First-principles data

lone Cr ad-atom on Ni(111) by RPBE -> adatom–Ni bond length (shortest) at the lowest-barrier diffusion transition state 2.41 Å, adatom height at the transition state of the easiest hop, relative to the clean surface's outermost atom 1.98 Å, q_Bader at the saddle point of the easiest hop 0.56 e, magnitude of the Hirshfeld atomic spin population N↑ − N↓ of the adatom at the easiest hop's saddle point 4.27 μB